DFT results

Within r2SCAN on HSE06 geometries, interstitial Li in alpha-quartz SiO2 (P3221) (charge 0, spin 1/2, about C1 symmetry) (remark: this charge is never the stable one; its structure isn't quite that of the measured centre) is found to have an integrated spin density summed over all Li sites of 0.01 electrons, an integrated spin density summed over all O sites of 0.45 electrons and an integrated spin density summed over all Si sites of 0.55 electrons.